sulfur-substituted ZnO in the wurtzite structure at an anion-site concentration of 8.33%, stress-free, Zn48O44S4 cell by r²SCAN+rVV10 (remark: not checked against measurements) → piezoelectrically stiffened longitudinal sound velocity along the c axis 6.48 km/s
Fe-substituted wurtzite GaN (4.17% cation-site substitution), stress-free, one quasi-random Ga46Fe2N48 cell by r²SCAN+rVV10 (remark: not checked against measurements) → piezoelectrically stiffened longitudinal sound velocity along the c axis 8.12 km/s
wz-GaN:Ca,Nb with 25% Ca and 12.5% Nb as percentages of all cation sites, stress-free, one quasi-random Ga30Ca12Nb6N48 cell by r²SCAN (remark: not checked against measurements) → piezoelectrically stiffened longitudinal sound velocity along the c axis 5.43 km/s
wurtzite Zn0.67Mg0.33O with Ca on 16.7% of the cation sites, stress-free, one quasi-random Zn24Mg16Ca8O48 cell by GGA-PBEsol (remark: not checked against measurements) → piezoelectrically stiffened longitudinal sound velocity along the c axis 6.31 km/s
wurtzite GaN with Be on 4.17% of the cation sites and Ge on 4.17% of the cation sites, stress-free, one quasi-random Ga44Be2Ge2N48 cell by LDA (remark: not checked against measurements) → piezoelectrically stiffened longitudinal sound velocity along the c axis 8.19 km/s